Calculated properties

## ZnAg$_2$GeTe$_4$ (I$\bar{4}$), Bi on the Te site (Bi$_{Te}$), 1 in 16
rMS-RPBEl results
remark: doubtful: it includes the strain energy of another functional's geometry
substitution energy: 1.2 eV

## Chevrel-phase Mo$_6$EuSe$_8$, neutral Se-on-Mo antisite (Se$_{Mo}$), 30-atom cell
DFT-PBEsol results
density of states within about 0.4 eV of the Fermi level: 0.796 states/eV per atom
spin polarisation near the Fermi level: 49.42 %
net spin moment of the cell: 13.15 μB
largest spin moment on one atom: 6.660 μB

## U2SbN2 (I4/mmm), (101) surface, 10.9 Å film
PBEsol+SOC results
density of states within about 0.2 eV of the Fermi level: 1.761 states/eV per atom
largest spin moment on one atom: 1.265 μB
largest orbital moment on one atom, in size: 2.179 μB

## ordered Cd$_{0.75}$Zn$_{0.25}$S (Cc), neutral vacant Zn site (Va$_{Zn}$), 32-atom cell
r2SCAN+D3(BJ)-ATM results
remark: doubtful: the moment doesn't fit the electron count, so bands are partly filled on this k-mesh
net spin moment of the cell: 1.769 μB
largest spin moment on one atom: 0.273 μB

## ordered LaPSe$_{0.875}$S$_{0.125}$ (Pm)
DFT-r2SCAN results
energy of mixing from LaPS and LaPSe in the Pnma structure: 5.885 meV/atom

## WTa$_3$HfC$_5$ (I4mm)
PET-OMat-S (machine-learned potential) results
lowest optical phonon at the zone centre (negative if imaginary): 74.60 cm⁻¹

## ordered Ba$_{0.5}$Ca$_{0.5}$F (R$\bar{3}$m), (10$\bar{1}$0)-oriented surface, 3.8 Å film
DFT-HSE06 results
work function: 2.4 eV

## HgSn$_2$PbTe$_4$ (P2/m)
DFT-HSE06 results
density of states within about 0.4 eV of the Fermi level: 0.256 states/eV per atom